| formula | symmetry | functional | resistivity temperature coefficient α at 300 K [% per K] | resistivity ρ at T = 77 K [uOhm cm] | 8 nm wire resistivity at 300 K along the best of three axes [uOhm cm] | current-weighted average electron MFP ⟨ℓ⟩ at 300 K [nm] | Drude momentum relaxation time at 300 K [fs] | electron thermal conductivity k_e at 300 K (WF law) [W m⁻¹ K⁻¹] |
|---|---|---|---|---|---|---|---|---|
| Hf3Te2 | I4/mmm, tetragonal | r²SCAN | 0.34 | 13 | 61 | 5.5 | 8.9 | 12 |
| PdAu2Zn2 | R-3m, rhombohedral | r²SCAN | 0.34 | 2.0 | 19 | 15 | 11 | 81 |
| Sc6As5S | C2/m, monoclinic | r²SCAN | 0.39 | 1.5 | 54 | 19 | 26 | 45 |
| milotaite (PdSbSe) | - | PBEsol+SOC | 0.35 | 7.0 | 79 | 7.6 | 12 | 19 |
| L21 YCu2In | - | r²SCAN | 0.35 | 3.4 | 30 | 9.1 | 11 | 43 |
| C15 YRh2 | - | r²SCAN | 0.36 | 4.2 | 45 | 6.7 | 14 | 30 |
| IrSb | P63/mmc | r²SCAN | 0.34 | 5.0 | 32 | 4.7 | 4.7 | 32 |
| Zr3RhIrIn3 | P-6, hexagonal | PBEsol+SOC | 0.35 | 6.6 | 27 | 6.5 | 13 | 19 |